Simulation summary

With r2SCAN meta-GGA, we obtain for tetragonal Pt12Ni3Co [P4/mmm, #123] an average Bader volume of Co of 9.7 Å^3, an average Bader volume of Ni of 9.9 Å^3 and an average Bader volume of Pt of 15.9 Å^3. With r2SCAN+rVV10, we obtain for monoclinic Np2PaCs3S6 [C2/m, #12] an average Bader volume of Cs of 35.8 Å^3, an average Bader volume of Pa of 21.2 Å^3, an average Bader volume of Np of 21.9 Å^3 and an average Bader volume of S of 30.9 Å^3.